First-principles data

ScIn<sub>2</sub>Se<sub>4</sub> (scandium indium selenide) [Imma, no. 74] by SevenNet-l3i5 (machine-learned potential) -> G<sub>VRH</sub> 13.06 GPa, E<sub>Hill</sub> 35.64 GPa, ν<sub>VRH</sub> 0.364, longitudinal wave velocity of the polycrystalline aggregate 3.493 km s⁻¹, polycrystalline shear wave velocity 1.613 km s⁻¹, θ<sub>D</sub> from the mean sound velocity 178.4 K
Pb<sub>2</sub>ZnHgTe<sub>4</sub> (lead zinc mercury telluride) [P2/m, no. 10] by GGA-PBEsol -> mean atomic volume 28.9 Å³ per atom
intermetallic MoCo<sub>2</sub>Ni [P4/mmm, no. 123] by DFT-LDA -> mean atomic volume 10.9 Å³ per atom
MnV<sub>2</sub>S<sub>2</sub>Se<sub>2</sub> [C2/m, no. 12], spins parallel by GGA-PBEsol -> N(E) within ~0.4 eV of E<sub>F</sub> 0.838 states/eV per atom, degree of spin polarisation around E<sub>F</sub> -15.16 %, largest on-site spin moment 2.051 μ_B